DFT results

With DFT-PBE, we obtain for a Bi-for-Co substitution (Bi_Co) in delafossite CoPtO₂ (1/7 substitution) a DOS near E_F (about ±0.4 eV) of 0.417 states/eV per atom.
Calculations on a Li-for-Ni substitution (Li_Ni) (site 4 of 4) in Ni₉Fe₂Mn (No. 123) (5.56% Li doping) with vdW-DF-C09 yield a DOS near E_F (about ±0.4 eV) of 0.834 states/eV per atom, a spin polarization near E_F of -28.17 %, a total magnetic moment per cell of 27.59 μ_B and a maximum spin magnetic moment on a single atom of 3.189 μ_B.
With DFT (LDA), we obtain for neutral Se on the S site (Se_S) (next to 3 Mo) in MoTaS₂Se₂ (No. 156) (24 atoms per supercell) a DOS near E_F (about ±0.4 eV) of 0.351 states/eV per atom.
Calculations on VTi₂Zr₂N₅ (No. 44) with DFT-PBEsol yield a DOS near E_F (about ±0.4 eV) of 0.507 states/eV per atom, a spin polarization near E_F of 6.55 % and a maximum spin magnetic moment on a single atom of 0.328 μ_B.
With DFT-PBEsol, we obtain for neutral interstitial In (Inᵢ) in AlInTi₆C₂ (No. 123) (30 atoms per supercell) (remark: doubtful: the average over energy may be far from the value at the Fermi level itself, and can even change the other way) a DOS near E_F (about ±0.4 eV) of 0.654 states/eV per atom.
Calculations on Ti₂Zr₂HfN₅ (No. 12) with r2SCAN+SOC yield a DOS near E_F (about ±0.4 eV) of 0.367 states/eV per atom.
With DFT-PBEsol, we obtain for ordered W₀.₅Mo₀.₅B₂ (No. 164) a DOS near E_F (about ±0.4 eV) of 0.282 states/eV per atom.
With DFT-PBEsol, we obtain for a neutral C vacancy (V_C) (site 1 of 3) in Ti₈C₅ (No. 166) (26 atoms per supercell) a DOS near E_F (about ±0.4 eV) of 0.614 states/eV per atom.